formula, symmetry, case, theory, remark, result
Zr4N4At3I, Fmm2, -, HSE06+D3, -, crystallographic density Dx 6.436 g/cm^3; mean distance to the closest neighbouring atom 2.434 angstrom; cell length a 7.517 angstrom; cell length b 8.190 angstrom; lattice constant c 19.74 angstrom; mean separation ⟨d⟩ between astatine and its 2 closest neighbors 3.043 angstrom
Ca2InGaPN, "Imm2, no. 44", -, r2SCAN, -, volume per atom 21.1 Å^3/atom
HfTi2VSi8, "P1, no. 1", "neutral vanadium-on-Si antisite (next to 2 Hf, 2 Si and 4 Ti), 36-atom cell", r2SCAN, -, mean outward relaxation of the nearest neighbours around the defect -0.024 angstrom; largest displacement of a host atom 0.322 angstrom
NbRhNi(010) surface, "Amm2, no. 38", 5.4 Å film, mBEEF, doubtful: it includes the strain energy of another functional's geometry, surface energy γ 2.57 J/m²
Ti3MoCo2, "P4/mmm, no. 123", -, PBEsol, -, theoretical band gap 0.00 eV
Mg4Zn4SeTe7, "Pmm2, no. 25", -, r²SCAN+D3(BJ)-ATM, -, hole effective mass (harmonic mean over directions) 0.367 m_e; mixing energy relative to Mg8SeTe7 and Zn8SeTe7 in the Pmm2 structure 19.39 meV per atom
triclinic CaGe2O5, -, "Si_O (site 1 of 5), 1 in 20", HSE06, -, theoretical largest gap near EF 2.575 eV; theoretical gap between the highest occupied and lowest unoccupied levels 2.575 eV
KRh2P2, I4/mmm, "(101) surface, 7.4 Å film", vdW-DF3-opt1, -, mean density of states in a window of roughly ±0.2 eV centred on EF 0.705 states/eV per atom
Sn3GeO8, "Pmmm, no. 47", "V_O^{×} (site 4 of 4), 24-atom cell, from the pure elements", LDA, doubtful: it includes the strain energy of another functional's geometry, E_form 4.45 eV
Ti6BP2(10-10) surface, "P-62m, no. 189", 22.6 Å film, HSE06, -, E_vac − EF 3.68 eV
Pt4Sn3GeSe4, P1, -, HSE06, -, mixing energy relative to PtSnSe and PtGeSe in the Pca21 structure 16.35 meV per atom
V3C2, "R-3c, no. 167", "H_i^{×}, 40-atom cell", PBEsol+DMFT, -, largest lasting magnetic moment of any d shell in the paramagnetic regime 0.158 μB; maximum short-time (τ = 0) d-shell moment 1.776 μB
RhPt5Pd4(110) surface, "P4/mmm, no. 123", 3.9 Å film, PET-MAD-S 1.6 (machine-learned potential), -, surface energy γ 2.04 J/m²
IrIn2(101) surface, "I4/mcm, no. 140", 8.5 Å film, r2SCAN, -, mean density of states in a window of roughly ±0.2 eV centred on EF 0.579 states/eV per atom
Zr3Ti3GeSi2(10-10) surface, "P-62m, no. 189", 12.2 Å film, PBEsol, -, surface energy γ 2.55 J/m²
MgPt2Al(110) surface, "P4/mmm, no. 123", 8.2 Å film, r2SCAN, -, mean density of states in a window of roughly ±0.2 eV centred on EF 0.385 states/eV per atom
Si5C, "Cm, no. 8", -, r2SCAN, -, cell length a 11.76 angstrom; cell length b 3.582 angstrom; lattice constant c 10.23 angstrom; angle between the a and c axes of the conventional cell 114.5 degrees
stannite Cu2HgSnSe4, "I-42m, no. 121", "Nb_Sn, 1 in 4", LDA, doubtful, net μ_spin per cell 0.370 μB; largest atomic spin magnetic moment 0.175 μB
CsSnSb, "C2/m, no. 12", -, PBEsol, without LO-TO splitting, highest Γ-point phonon frequency 156 cm-1
VMn2Co, Fm-3m, "(110) surface, 6.0 Å film", PBEsol, doubtful, E_vac − EF 4.86 eV
NiB2VO6, "R-3, no. 148", -, r2SCAN, "not the ground state; doubtful: the run may have ended in a false, metastable or unconverged electronic or spin state", mean density of states in a window of roughly ±0.4 eV centred on EF 0.269 states/eV per atom; spin polarisation near the Fermi level 99.99 %
La3AuAl3Si2(10-10) surface, "P-62m, no. 189", 6.2 Å film, HSE06, -, E_vac − EF 2.50 eV
SrCo2N2, "I4/mcm, no. 140", "V_Co^{×}, 30-atom cell", r²SCAN+rVV10, -, theoretical gap between the highest occupied and lowest unoccupied levels 0.000 eV
GaAl3As4, "Pmm2, no. 25", "Be_Al (site 1 of 2), 1 in 12", r2SCAN, -, cell length a 3.991 angstrom; cell length b 7.982 angstrom; lattice constant c 5.644 angstrom; mean dopant-site bond length (CN = 4) 2.291 angstrom; volume change per atom -1.657 %
FeCo8Ni3(10-10) surface, "P-31m, no. 162", 11.1 Å film, HSE06, "doubtful: the run may have ended in a false, metastable or unconverged electronic or spin state", mean density of states in a window of roughly ±0.2 eV centred on EF 0.214 states/eV per atom; spin polarisation near the Fermi level -5.12 %
Rh3NiGa2, "P4/mmm, no. 123", "Pb_Ga, 1 in 8", PBEsol, -, cell length a 3.036 angstrom; lattice constant c 8.713 angstrom; mean dopant-site bond length (CN = 14) 2.835 angstrom; volume change per atom 3.000 %
RbNaHgF6(11-20) surface, "P312, no. 149", 8.8 Å film, PBEsol+D3(BJ), doubtful: it includes the strain energy of another functional's geometry, surface energy γ 0.55 J/m²
Sc2InAl3N6, "P-3m1, no. 164", "B_Al (site 2 of 2), 1 in 12", HSE06, -, theoretical largest gap near EF 1.591 eV; theoretical gap between the highest occupied and lowest unoccupied levels 1.591 eV
GeSe2, "I-42d, no. 122", "C_Ge, 1 in 10", r²SCAN+D3(BJ), -, substitution energy E_sub 3.31 eV
CeO, Fm-3m, "neutral O vacancy, 32-atom cell", r²SCAN+D3(BJ)+SOC, -, mean density of states in a window of roughly ±0.4 eV centred on EF 2.002 states/eV per atom
ScCuAg4, "R3m, no. 160", -, PET-MAD-S 1.6 (machine-learned potential), doubtful: the cell and its end members may not have kept one structure, mixing energy relative to ScCu5 and ScAg5 in the F-43m structure 7.600 meV per atom
NaPb2O6I, "P2_1/c, no. 14", -, GW (G0W0 from r²SCAN), -, theoretical largest gap near EF 4.791 eV; theoretical gap between the highest occupied and lowest unoccupied levels 4.791 eV